1. amorphous SiO2 with 4.1 OH per 100 Å² of surface, reaction [C4H10O3P]* + Ru(chd)(CO)3 → [C4H10O3P]Ru(chd)(CO)2* + CO (Ru(chd)(CO)3 = tricarbonyl(1,3-cyclohexadiene)ruthenium) at a full inhibitor layer of butylphosphonic acid (bound by BuPO3H2 + OH* → PC4H10O3* + H2O; 3.4 per nm²), less one molecule per cell,, 1.45 nm² supercell, gas pressure 10 Pa: transition-state theory on r2SCAN+rVV10 (remark: not checked against measurements; one patch of a glass that a learned potential made; the slab has a lower form; with estimated vibrations) E_a,des of the gaseous product at 250 °C (Arrhenius) 0.17 eV, log10 of the attempt frequency for desorption of the volatile product in s⁻¹ at 250 °C 13.5, common logarithm of k_des in s⁻¹ for the volatile product at 250 °C 11.8